Calculated properties

Task: estimate the r2SCAN meta-GGA result for SrCrNpO6 [P-31c, #163].
Answer: 300 K effective density of valence-band states NV 5.2e+19 per cm³, splitting between the top valence band and the next same-spin band 0.03 eV and magnitude of the VBM offset between spin channels 1.07 eV

Q: What does r2SCAN+rVV10 give for Na3Ac3US8 [R-3m, #166]?
A: The 300 K effective density of valence-band states NV is 1.1e+20 per cm³, the splitting between the top valence band and the next same-spin band is 0.29 eV and the magnitude of the VBM offset between spin channels is 1.67 eV.

Task: estimate the r2SCAN meta-GGA result for Cs2RbGdF6 [Fm-3m].
Answer: 300 K effective density of valence-band states NV 3.4e+21 per cm³, splitting between the top valence band and the next same-spin band 0.00 eV and magnitude of the VBM offset between spin channels 0.92 eV

Task: estimate the r2SCAN+U result for SrCrF4 [I4/mcm, #140].
Answer: 300 K effective density of valence-band states NV 1.7e+21 per cm³ and splitting between the top valence band and the next same-spin band 0.00 eV